silicon (Fd-3m), ordered alloy with Ge substituting for 1 of 16 Si atoms, neutral Si15Ge cell of symmetry F-43m, in shear on (111) along [11-2], other stresses relaxed; RPBE; true shear stress (at 21% shear strain) 7.10 GPa; true shear stress (at 24.5% shear strain) 7.39 GPa; true shear stress (at 28% shear strain) 7.51 GPa; true shear stress (at 31.5% shear strain) 7.62 GPa; true shear stress (at 35% shear strain) 7.46 GPa
Cu (Fm-3m), in shear on (001) along [100], other stresses relaxed; RPBE; true shear stress (at 1.4% shear strain) 0.99 GPa; true shear stress (at 3.5% shear strain) 2.41 GPa; true shear stress (at 7% shear strain) 4.37 GPa; true shear stress (at 8.8% shear strain) 5.05 GPa; true shear stress (at 10.5% shear strain) 5.49 GPa; true shear stress (at 11.3% shear strain) 5.52 GPa
germanium (Fd-3m), under a constant hydrostatic tension of 2 GPa, in shear on (111) along [11-2], other stresses relaxed, stress and strain counted from the hydrostatic state; DFT (r2SCAN); true shear stress (at 1.4% shear strain) 0.62 GPa; true shear stress (at 3.5% shear strain) 1.50 GPa; true shear stress (at 7% shear strain) 2.86 GPa; true shear stress (at 10.5% shear strain) 3.98 GPa; true shear stress (at 14% shear strain) 4.88 GPa; true shear stress (at 17.5% shear strain) 5.51 GPa
lithium niobate (R3c), LiNbO3-type structure, in shear on (11-20) along [1-100], other stresses relaxed; DFT (PBEsol); true shear stress (at 19.2% shear strain) 8.87 GPa; true shear stress (at 21% shear strain) 6.08 GPa
aluminum nitride (P6_3mc), wurtzite structure, in shear on (11-22) along [11-2-3], other stresses relaxed; RPBE; true shear stress (at 14.7% shear strain) 13.1 GPa; true shear stress (at 15.8% shear strain) 13.1 GPa; true shear stress (at 17.5% shear strain) 11.9 GPa
tantalum (Im-3m), in shear on (112) along [-1-11], other stresses relaxed; DFT (PBEsol) (remark: past the first instability in r2SCAN); true shear stress (at 17.5% shear strain) 6.87 GPa; true shear stress (at 19.7% shear strain) 6.97 GPa; true shear stress (at 21% shear strain) 6.94 GPa; true shear stress (at 22.8% shear strain) 6.74 GPa; true shear stress (at 24.5% shear strain) 6.21 GPa
zinc oxide (P6_3mc), wurtzite structure, in shear on (11-22) along [11-2-3], other stresses relaxed; DFT (r2SCAN); true shear stress (at 17.5% shear strain) 5.58 GPa; true shear stress (at 18.4% shear strain) 5.36 GPa; true shear stress (at 19.2% shear strain) 4.67 GPa; true shear stress (at 21% shear strain) 0.91 GPa